DFT (LDA) run on TaW6Mo [#123], Hf-for-Ta substitution (Hf(Ta)), 1 in 4 (remark: doubtful: it includes the strain energy of another functional's geometry) finished: substitutional energy = 0.2 eV
r2SCAN-L run on wolframite-type indium vanadate, Sc-for-vanadium substitution (Sc(V)), 1 in 4 (remark: doubtful: it includes the strain energy of another functional's geometry) finished: substitutional energy = 1.7 eV
DFT (r2SCAN) run on rock-salt niobium monocarbide [#225], Pt-for-Nb substitution (Pt(Nb)), 1 in 27 (remark: doubtful) finished: substitutional energy = 5.0 eV
WC run on CaPtAl4 [#11], In-for-Al substitution (In(Al)) (4-fold site), 1 in 16 (remark: doubtful: it includes the strain energy of another functional's geometry) finished: substitutional energy = 0.7 eV
DFT (r2SCAN) run on Ba2PbB6O12 [#148], Rb-for-Ba substitution (Rb(Ba)), 1 in 4 finished: substitutional energy = 4.3 eV
r2SCAN+rVV10 run on stannite-type CZGS, Fe-for-Ge substitution (Fe(Ge)), 1 in 4 (remark: doubtful: it includes the strain energy of another functional's geometry) finished: substitutional energy = 0.1 eV
PET-OMat-S (machine-learned potential) run on τ-manganese aluminum [#123], Bi-for-Mn substitution (Bi(Mn)), 1 in 16 finished: substitutional energy = 3.7 eV
rVV10 run on NbSn4S8Se2 [#164], Sb-for-Sn substitution (Sb(Sn)) (next to 3 S and 3 Se), 1 in 16 finished: substitutional energy = 0.8 eV
r2SCAN+D4 run on ordered Sr0.75Ca0.25O [#221], F-for-O substitution (F(O)) (next to 6 Sr), 1 in 16 (remark: doubtful) finished: substitutional energy = 0.8 eV
TM run on AgAl5 [#164], Si-for-Al substitution (Si(Al)) (site 1 of 3), 1 in 20 (remark: doubtful: it includes the strain energy of another functional's geometry) finished: substitutional energy = 0.3 eV
MS2 run on orthorhombic magnesium tin nitride, vanadium-for-Sn substitution, 1 in 8 (remark: doubtful: it includes the strain energy of another functional's geometry) finished: substitutional energy = -1.5 eV
DFT (PBEsol) run on Li2ZnGeS4 [#7], In-for-Ge substitution (In(Ge)), 1 in 4 finished: substitutional energy = 1.2 eV
DFT (LDA) run on tetragonal PbTiO3 [P4mm], C substituting for O (1-fold site), 1 in 18 (remark: doubtful: it includes the strain energy of another functional's geometry) finished: substitutional energy = 8.8 eV
r2SCAN+SOC run on Y3RhPd2Sn3 [#157], Ge-for-Sn substitution (Ge(Sn)), 1 in 9 (remark: doubtful: it includes the strain energy of another functional's geometry) finished: substitutional energy = 0.2 eV
hybrid DFT (HSE06) run on Chevrel-phase Mo3Te4, Ti-for-Mo substitution (Ti(Mo)), 1 in 12 (remark: doubtful: it includes the strain energy of another functional's geometry) finished: substitutional energy = -0.8 eV
SevenNet-l3i5 (machine-learned potential) run on Hf4ZnGaN2 [P-6m2], Co substituting for Zn, 1 in 4 finished: substitutional energy = 0.7 eV
DFT (r2SCAN) run on PdNiGe [P4/nmm], In substituting for Ni, 1 in 8 finished: substitutional energy = 2.8 eV
hybrid DFT (HSE06) run on Ta2Se [#129], N-for-Se substitution (N(Se)), 1 in 8 (remark: doubtful: it includes the strain energy of another functional's geometry) finished: substitutional energy = 0.0 eV
DFT (LDA) run on tetradymite Bi2Te2S, Si-for-Bi substitution (Si(Bi)), 1 in 14 (remark: doubtful: it includes the strain energy of another functional's geometry) finished: substitutional energy = 1.5 eV
AM05 run on CaNb2Ru3 [#123], Ir-for-Ru substitution (Ir(Ru)) (14-fold site), 1 in 12 (remark: doubtful: it includes the strain energy of another functional's geometry) finished: substitutional energy = 0.0 eV
hybrid DFT (HSE06) run on wurtz-stannite Cu2CdSiS4, Cl-for-S substitution (Cl(S)) (site 1 of 3), 1 in 16 (remark: doubtful: it includes the strain energy of another functional's geometry) finished: substitutional energy = 1.9 eV
r2SCAN+rVV10 run on LaCu2Al3 [#191], Co-for-Cu substitution (Co(Cu)), 1 in 18 finished: substitutional energy = 0.3 eV
DFT (PBEsol) run on Zr4CN3 [#2], B-for-C substitution (B(C)), 1 in 4 finished: substitutional energy = 0.9 eV
DFT (PBEsol) run on magnesium boron nitride (Mg3BN3) [#123], Lu-for-Mg substitution (Lu(Mg)) (4-fold site), 1 in 12 finished: substitutional energy = -1.2 eV
PET-OMat-S+D3(BJ) (machine-learned potential) run on zinc sulphide (ZnS) [#156], Hf-for-Zn substitution (Hf(Zn)) (site 2 of 8), 1 in 24 finished: substitutional energy = 1.1 eV
hybrid DFT (HSE06) run on Mg2NiO4 [Imma], Co substituting for Ni, 1 in 8 (remark: doubtful: it includes the strain energy of another functional's geometry) finished: substitutional energy = -0.5 eV
rMS-RPBEl run on trivanadium tetrasulfide (V3S4) [#176], Bi-for-vanadium substitution (Bi(V)), 1 in 12 (remark: doubtful: it includes the strain energy of another functional's geometry) finished: substitutional energy = 4.6 eV
DFT (PBEsol) run on HfZr4TiN6 [#6], C-for-N substitution (C(N)) (next to 2 Ti and 4 Zr), 1 in 12 finished: substitutional energy = 1.7 eV
DFT (r2SCAN) run on YRu2CP [#15], La-for-Y substitution (La(Y)), 1 in 6 finished: substitutional energy = 0.5 eV
MACE-MPA-0 (machine-learned potential) run on CaLa2CSn [#10], In-for-Sn substitution (In(Sn)), 1 in 6 finished: substitutional energy = 0.9 eV
rVV10 run on ZrSn3Se8 [#10], Al-for-Sn substitution (Al(Sn)) (site 1 of 2), 1 in 9 finished: substitutional energy = -0.6 eV
optB88-vdW run on LiNbO3-type lithium tantalate, Ru-for-Li substitution (Ru(Li)), 1 in 8 (remark: doubtful: it includes the strain energy of another functional's geometry) finished: substitutional energy = 5.7 eV